TiSiC2 (P3m1) (on the lattice of MoSiC2) was studied in GGA-PBE, where its mean NN distance equals 1.939 Å and its mean distance d_avg of the 4 nearest atoms from the Ti site equals 2.025 Å.
Within GGA-PBEsol, GdLaRu4Si4 (Cmmm) (+1% biaxial strain in the (010) plane, other dimensions held) is found to have a mean NN distance of 2.545 Å, a minimum first-shell distance around Ru of 2.376 Å and a longest Ru–neighbour distance in the first coordination sphere of 2.386 Å.
Within GGA-PBE, fluorite HfO2 (remark: doubtful) is found to have a mean NN distance of 2.196 Å, a lattice constant a of 5.072 Å and a mean distance d_avg of the 8 nearest atoms from the Hf site of 2.196 Å. When it is measured, a = 5.12 Å (fluorite).
HfCoNiSi2 (I-4m2) (+2.4% biaxial strain in the (001) plane, other dimensions held) was studied in GGA-PBEsol, where its mean NN distance equals 2.396 Å, its minimum first-shell distance around Co equals 2.267 Å and its longest Co–neighbour distance in the first coordination sphere equals 2.267 Å.
Within GGA-PBEsol, Ga3P2N (Cmc21) (+2.4% uniaxial strain along [001], other dimensions held) is found to have a mean NN distance of 2.107 Å, a minimum first-shell distance around Ga of 1.975 Å and a longest Ga–neighbour distance in the first coordination sphere of 2.037 Å.
Within GGA-PBE, TiTaRuCu (F-43m) (-2.4% biaxial strain in the (001) plane, other dimensions held) is found to have a mean NN distance of 2.661 Å, a minimum first-shell distance around Cu of 2.661 Å and a longest Cu–neighbour distance in the first coordination sphere of 2.661 Å.
RbKMg2F6 (P4/mmm) (-2.4% biaxial strain in the (001) plane, other dimensions held) was studied in GGA-PBEsol, where its mean NN distance equals 2.134 Å, its minimum first-shell distance around K equals 2.774 Å and its longest K–neighbour distance in the first coordination sphere equals 2.778 Å.
A sheet of GeSb2S4 (on the lattice of GeSb2Se4) was studied in rev-vdW-DF2, where its mean NN distance equals 2.691 Å, its thickness t measured between outermost atomic centres equals 9.648 Å and its average first-shell bond length around the S site equals 2.760 Å.
Mg3CoF8 (Cmmm, #65) ((100) plane strained biaxially by +2%, remaining dimensions unchanged) was studied in GGA-PBEsol, where its mean NN distance equals 2.012 Å, its minimum first-shell distance around F equals 1.994 Å and its longest F–neighbour distance in the first coordination sphere equals 2.077 Å.
HfGeO4 (R-3m, #166) (lattice fixed to that of HfZrO4) was studied in r²SCAN, where its mean NN distance equals 2.160 Å and its mean distance d_avg of the 8 nearest atoms from the Ge site equals 2.163 Å.
Sn3N4 (P31c) (+2.4% uniaxial strain along [1-100], other dimensions held) was studied in GGA-PBEsol, where its mean NN distance equals 2.043 Å, its minimum first-shell distance around Sn equals 2.037 Å and its longest Sn–neighbour distance in the first coordination sphere equals 2.078 Å.
A sheet of V2Se3Te was studied in GGA-PBE, where its mean NN distance equals 2.536 Å, its thickness t measured between outermost atomic centres equals 3.440 Å, its lattice constant a equals 3.405 Å, its lattice parameter b equals 5.887 Å and its mean distance d_avg of the 6 nearest atoms from the V site equals 2.560 Å.
Within GGA-PBEsol, ordered In0.25Ga0.375Al0.375N (Pm, #6) ((100) plane strained biaxially by +1%, remaining dimensions unchanged) is found to have a mean NN distance of 1.948 Å, a minimum first-shell distance around In of 2.098 Å and a longest In–neighbour distance in the first coordination sphere of 2.169 Å.
Within GGA-PBEsol, TaTi3Si4 (Pmm2, #25) (lattice fixed to that of ZrTi3Si4) is found to have a mean NN distance of 2.613 Å and a mean distance d_avg of the 12 nearest atoms from the Ta site of 2.808 Å.
ordered InAs0.5Sb0.5 (P3m1, #156) ((0001) plane strained biaxially by +3%, remaining dimensions unchanged) was studied in GGA-PBE, where its mean NN distance equals 2.780 Å, its minimum first-shell distance around In equals 2.717 Å and its longest In–neighbour distance in the first coordination sphere equals 2.913 Å.
Within r²SCAN, In2GaP3 (Imm2, #44) (-2.4% axial strain along [001] at fixed cross-section) is found to have a mean NN distance of 2.409 Å, a minimum first-shell distance around Ga of 2.343 Å and a longest Ga–neighbour distance in the first coordination sphere of 2.391 Å.